Computed values

platinum indium nitride (Pt6In2N) (space group Fm-3m); DFT (LDA); electronic DOS in a window of about ±0.2 eV centered on the Fermi energy: 0.687 states/eV per atom
ordered Ge1.5Si1.5C (space group Pmm2), at 4.5 GPa; DFT-PBEsol; lowest zone-centre optic mode frequency (negative when imaginary): 74.64 cm⁻¹
intermetallic BaMg2Au (space group Cmcm); DFT-r2SCAN; volume per atom: 28.5 Å³/atom
9R-BaRuO3 (space group R-3m), ε_[11-20] = -2.4%, uniaxial; DFT-r2SCAN; theoretical bandgap energy: 0.00 eV